| compound | space group | system | measured | functional | result |
|---|---|---|---|---|---|
| kusachiite (copper bismuthate) | - | - | density = 8.56 g/cm³ | r2SCAN+U | mass density 8.57 g/cm3; ΔE vs. competing phases -29 meV/atom |
| BeGa2O4 | Pnma, #62 | - | - | r2SCAN meta-GGA | mass density 4.61 g/cm3; ΔE vs. competing phases 43 meV/atom; cohesive energy E_c 5.28 eV per atom |
| HgAsP | P4322, #95 | - | - | r2SCAN+rVV10 | mass density 7.29 g/cm3; ΔE vs. competing phases 44 meV/atom; cohesive energy E_c 2.41 eV per atom; total density of states (TDOS) at E_F 0.07 per eV per atom |
| Ti2FeRu | Fm-3m, #225 | - | - | revTPSS | mass density 7.81 g/cm3; total density of states (TDOS) at E_F 0.23 per eV per atom |
| FeCoGe2 | P21, #4 | - | - | r2SCAN meta-GGA | mass density 8.67 g/cm3; ΔE vs. competing phases 151 meV/atom; cohesive energy E_c 4.25 eV per atom; total density of states (TDOS) at E_F 0.43 per eV per atom |
| Cs2Ga2O(AsO4)2 | P-1 | - | - | r2SCAN meta-GGA | mass density 4.26 g/cm3; ΔE vs. competing phases -2 meV/atom; cohesive energy E_c 4.39 eV per atom |
| Zr6C2ON2 | C2/m, #12 | - | - | r2SCAN meta-GGA | mass density 6.83 g/cm3; ΔE vs. competing phases 24 meV/atom; cohesive energy E_c 7.27 eV per atom; total density of states (TDOS) at E_F 0.29 per eV per atom |
| LuHfC2 | R-3m | - | - | r2SCAN meta-GGA | mass density 11.70 g/cm3; ΔE vs. competing phases 109 meV/atom; cohesive energy E_c 7.17 eV per atom; total density of states (TDOS) at E_F 0.42 per eV per atom |
| YThBi3Te | P4/nmm, #129 | non-spin-polarized | - | r2SCAN+rVV10 | mass density 9.69 g/cm3; cohesive energy E_c 4.41 eV per atom; total density of states (TDOS) at E_F 0.228 per eV per atom |
| DyZnGa | P63mc | - | - | r2SCAN meta-GGA | mass density 8.35 g/cm3; ΔE vs. competing phases -64 meV/atom; total density of states (TDOS) at E_F 0.12 per eV per atom |
| BiMgZnAlTe2 | P3m1, #156 | - | - | r2SCAN+rVV10 | mass density 5.17 g/cm3; ΔE vs. competing phases 36 meV/atom; cohesive energy E_c 2.95 eV per atom |
| Ga3Si2As3 | R3m, #160 | - | - | r2SCAN meta-GGA | mass density 4.60 g/cm3; ΔE vs. competing phases 83 meV/atom |
| Sr2B3C12PN3 | P321, #150 | - | - | r2SCAN meta-GGA | mass density 2.87 g/cm3; ΔE vs. competing phases 3 meV/atom; cohesive energy E_c 6.83 eV per atom; total density of states (TDOS) at E_F 0.14 per eV per atom |
| ScTe3 | Cmcm, #63 | - | - | r2SCAN meta-GGA | mass density 6.15 g/cm3; ΔE vs. competing phases 108 meV/atom; cohesive energy E_c 3.50 eV per atom; total density of states (TDOS) at E_F 0.23 per eV per atom |
| Ru4Os5Ga3Al3Si9 | P-1, #2 | - | - | r2SCAN meta-GGA | mass density 9.30 g/cm3; ΔE vs. competing phases 15 meV/atom; cohesive energy E_c 5.83 eV per atom |
| Ge2Se3 | P-3m1, #164 | - | - | vdW-DF-cx | mass density 5.84 g/cm3; ΔE vs. competing phases -3 meV/atom; total density of states (TDOS) at E_F 0.40 per eV per atom |
| BaMo3S6 | Amm2 | - | - | r2SCAN meta-GGA | mass density 4.55 g/cm3; cohesive energy E_c 4.74 eV per atom |
| MnTi3Cl8 | P-3m1, #164 | - | - | r2SCAN+U+rVV10 | mass density 2.90 g/cm3; ΔE vs. competing phases 3 meV/atom |
| NiPtS2 | I4122, #98 | - | - | r2SCAN meta-GGA | mass density 7.64 g/cm3; ΔE vs. competing phases 36 meV/atom; total density of states (TDOS) at E_F 0.09 per eV per atom |
| ZnAlSbTe | I212121, #24 | - | - | r2SCAN meta-GGA | mass density 4.87 g/cm3; cohesive energy E_c 2.85 eV per atom |
| ilmenite sodium antimonate | - | - | density = 4.95 g/cm³ (brizziite, calculated from X-ray cell) | r2SCAN meta-GGA | mass density 4.95 g/cm3; cohesive energy E_c 4.19 eV per atom |
| HfMoN | P4/nmm, #129 | - | - | r2SCAN meta-GGA | mass density 12.15 g/cm3; ΔE vs. competing phases 35 meV/atom; cohesive energy E_c 6.87 eV per atom; total density of states (TDOS) at E_F 0.35 per eV per atom |
| cadmium tetraiodomercurate (HgCdI4) | P2/m, #10 | - | - | r2SCAN meta-GGA | mass density 5.91 g/cm3; ΔE vs. competing phases 32 meV/atom; cohesive energy E_c 1.61 eV per atom |
| CsAl3SnSb2 | Ama2, #40 | - | - | r2SCAN meta-GGA | mass density 4.21 g/cm3; ΔE vs. competing phases 52 meV/atom; cohesive energy E_c 3.08 eV per atom |
| MnCoZn2 | Immm, #71 | - | - | r2SCAN meta-GGA | mass density 7.91 g/cm3; ΔE vs. competing phases -12 meV/atom; cohesive energy E_c 2.86 eV per atom; total density of states (TDOS) at E_F 0.34 per eV per atom |
| SmPN2 | Pmmn, #59 | - | - | r2SCAN meta-GGA | mass density 5.22 g/cm3; ΔE vs. competing phases 245 meV/atom |
| LiGaTi2O6 | Cm, #8 | - | - | r2SCAN meta-GGA | mass density 4.43 g/cm3; ΔE vs. competing phases 27 meV/atom; cohesive energy E_c 5.95 eV per atom |
| TlSb2O6 | P42/mnm | - | - | r2SCAN meta-GGA | mass density 7.63 g/cm3; ΔE vs. competing phases 124 meV/atom; cohesive energy E_c 3.95 eV per atom; total density of states (TDOS) at E_F 0.11 per eV per atom |
| Sc2Ti2N3 | C2/m, #12 | - | - | r2SCAN meta-GGA | mass density 4.50 g/cm3; ΔE vs. competing phases 41 meV/atom; cohesive energy E_c 6.37 eV per atom; total density of states (TDOS) at E_F 0.38 per eV per atom |
| GaHfMo3O8 | P63mc, #186 | - | - | r2SCAN+U | mass density 6.92 g/cm3; ΔE vs. competing phases 60 meV/atom |
| LiMgCuGa | F-43m, #216 | - | - | r2SCAN meta-GGA | mass density 4.77 g/cm3; ΔE vs. competing phases 27 meV/atom; cohesive energy E_c 2.75 eV per atom; total density of states (TDOS) at E_F 0.22 per eV per atom |
| Ta3C2N | P63/mmc | - | - | r2SCAN meta-GGA | mass density 14.62 g/cm3; cohesive energy E_c 8.21 eV per atom; total density of states (TDOS) at E_F 0.143 per eV per atom |